{"formula": "Hg5Zn7S12", "sg": "P21", "xc": "r²SCANh", "formation energy [eV per atom]": -0.7}
{"formula": "galena (PbS)", "sg": "Fm-3m", "case": "(110) surface", "xc": "DFT (r2SCAN)", "surface energy [J/m²]": 0.3}
{"formula": "Fe2 H12 Li2 Lu1 Y1", "sg": "#122", "xc": "DFT-PBEsol", "net spin moment [μB/atom]": 0.0}
{"formula": "Ag2 Cu1 Sb1 Te4", "sg": "#121", "case": "(102) surface plane", "xc": "r²SCAN+rVV10", "surface energy [J/m²]": 0.3}
{"formula": "Fe1 O8 Sb1 Sn2", "sg": "#65", "xc": "r²SCAN+U", "net spin moment [μB/atom]": 0.0}
{"formula": "As2 Ca3 O6", "sg": "#14", "case": "temperature: 300", "xc": "Boltzmann equation in PET-MAD, on a structure that the potential relaxed and DFT didn't", "coherence fraction κC/κL at 300 K (MLIP, BTE) [%]": 38.14, "4ph share of the total scattering rate of heat-carrying phonons at 300 K (phonon BTE with an ML potential) [%]": 8.0, "MLIP-BTE mean free path Λ50 at 50% thermal conductivity accumulation at 300 K [nm]": 8.3, "κ_lat (a axis, 300 K, MLIP-BTE) [W/m·K]": 1.37, "κL along b at 300 K (BTE, MLIP) [W/m·K]": 1.16, "κL along c at 300 K (MLIP-BTE) [W/m·K]": 1.29}
{"formula": "CuAu-ordered Ga2SbAs", "sg": "P-4m2", "xc": "HSE06+D3", "net spin moment [μB/atom]": 0.0}
{"formula": "scheelite-type sodium bismuth tungstate", "sg": "#82", "xc": "DFT (r2SCAN)", "maximum directional lattice thermal conductivity at 300 K from the Boltzmann transport equation with r2SCAN [W/m·K]": 1.35}